Q: What does SOGGA give for LiNaBi2Te4 (Imma) (Imma order with 46% unlike pairs) (remark: doubtful: it includes the strain energy of another functional's geometry)?
A: The formation enthalpy is -0.48 eV per atom.

Q: What does r2SCAN meta-GGA give for monoclinic Ca2Ta3O8 (#12)?
A: The formation enthalpy is -3.02 eV per atom.

Q: What does DFT (PBEsol) give for tetragonal CoPt2Ni5 (#139)?
A: The formation enthalpy is -0.01 eV per atom.

Task: estimate the DFT (PBEsol) result for hexagonal MgZrPd (#189).
Answer: formation enthalpy -0.44 eV per atom

Q: What does DFT (PBEsol) give for monoclinic SrCaPd2In4Si2 (#5)?
A: The formation enthalpy is -0.46 eV per atom.

Q: What does DFT-LDA give for Au5In (P-62m)?
A: The formation enthalpy is -0.10 eV per atom.

Q: What does r2SCAN+rVV10 give for TaSn4S10 (P-3m1) (remark: doubtful: it includes the strain energy of another functional's geometry)?
A: The formation enthalpy is -0.68 eV per atom.

Task: estimate the r2SCAN meta-GGA result for tetragonal Rh4CuZnGa2 (#107).
Answer: formation enthalpy -0.52 eV per atom

Q: What does DFT (PBEsol) give for CaZrN2 (I41/amd)?
A: The formation enthalpy is -1.61 eV per atom.

Task: estimate the r2SCAN+rVV10 result for tetragonal Ti2Co4IrPt (#123) (remark: doubtful: it includes the strain energy of another functional's geometry).
Answer: formation enthalpy -0.39 eV per atom

Task: estimate the r2SCAN meta-GGA result for rhombohedral CoIn2TiO6 (#146).
Answer: formation enthalpy -2.14 eV per atom

Q: What does SevenNet-l3i5 (machine-learned potential) give for orthorhombic Ta5WNb6 (#71)?
A: The formation enthalpy is -0.01 eV per atom.

Task: estimate the MACE-MPA-0 (machine-learned potential) result for rhombohedral K5CuAs2 (#166).
Answer: formation enthalpy -0.33 eV per atom

Task: estimate the DFT-LDA result for wolframite InTaO4 (remark: doubtful: it includes the strain energy of another functional's geometry).
Answer: formation enthalpy -2.70 eV per atom

Q: What does SevenNet-l3i5 (machine-learned potential) give for rhombohedral Co4Pd3 (#166)?
A: The formation enthalpy is 0.04 eV per atom.

Q: What does DFT-LDA give for monoclinic CoPd3Au2Sn8 (#6) (remark: doubtful: it includes the strain energy of another functional's geometry)?
A: The formation enthalpy is -0.36 eV per atom.

Q: What does r2SCAN meta-GGA give for cubic K2RbAsF6 (#225)?
A: The formation enthalpy is -2.60 eV per atom.

Q: What does r2SCAN+D3(BJ)-ATM give for In4B2N4AsP (Cm)?
A: The formation enthalpy is -0.21 eV per atom.

Q: What does RPA@r2SCAN give for Cr3Si-type Nb3Rh (remark: doubtful: it includes the strain energy of another functional's geometry)?
A: The formation enthalpy is -0.29 eV per atom.

Task: estimate the DFT-LDA result for tetragonal Ga5AsSb4 (#82).
Answer: formation enthalpy -0.16 eV per atom

Q: What does MACE-MPA-0 (machine-learned potential) give for tetragonal CuBiOTe (#129)?
A: The formation enthalpy is -0.65 eV per atom.

Task: estimate the vdW-DF3-opt2 result for orthorhombic CaZn (#63) (remark: doubtful: it includes the strain energy of another functional's geometry).
Answer: formation enthalpy -0.29 eV per atom

Task: estimate the SCAN+rVV10 result for trigonal TiPt2S3Se3 (#156).
Answer: formation enthalpy -0.79 eV per atom

Task: estimate the BEEF-vdW result for orthorhombic Cu2CdZrTe4 (#39).
Answer: formation enthalpy -0.29 eV per atom

Task: estimate the HSE06 hybrid DFT result for rhombohedral Ni2Cu4Al (#160) (remark: doubtful: it includes the strain energy of another functional's geometry).
Answer: formation enthalpy -0.04 eV per atom

Task: estimate the DFT (PBEsol) result for tetragonal Sc2IrCo (#141).
Answer: formation enthalpy -0.69 eV per atom

Q: What does SOGGA give for monoclinic C10H10Br6IN2P (#12) (remark: doubtful: it includes the strain energy of another functional's geometry)?
A: The formation enthalpy is -0.13 eV per atom.

Task: estimate the BLYP+D3 result for tetragonal Ba2SrSn2O7 (#139) (remark: doubtful: it includes the strain energy of another functional's geometry).
Answer: formation enthalpy -2.52 eV per atom

Task: estimate the r2SCAN meta-GGA result for triclinic Pb2CdSnTe4 (#2).
Answer: formation enthalpy -0.41 eV per atom

Task: estimate the DFT-LDA result for hexagonal RhAl3 (#194) (remark: doubtful: it includes the strain energy of another functional's geometry).
Answer: formation enthalpy -0.64 eV per atom

Task: estimate the PBEsol+D3(BJ) result for BaSrZnP2 (Cmc21) (remark: doubtful: it includes the strain energy of another functional's geometry).
Answer: formation enthalpy -0.96 eV per atom

Q: What does DFT-LDA give for tetragonal Na2BaSiSe4 (#121) (remark: doubtful: it includes the strain energy of another functional's geometry)?
A: The formation enthalpy is -1.16 eV per atom.